Simulation summary

amorphous InGaZnO₄ quenched at 270 K/ps, O atom (bonded to 2 In, 1 Ga and 1 Zn; 2.66 Å from the defect) at an O vacancy holding two H (charge 0; as two H on metals; the missing O was bonded to 2 Ga and 1 Zn; nearest metals Zn at 1.8 Å, Ga at 2.0 Å, Ga at 2.2 Å, In at 3.6 Å and Zn at 3.7 Å)
functional: DFT (r2SCAN)
remark: such values missed their lab check; a learned potential made the glass; includes a lasting rearrangement of the glass; the sign means little, as η is near 1
¹⁷O quadrupolar coupling constant C_Q: -2.21 MHz
EFG asymmetry parameter η: 0.98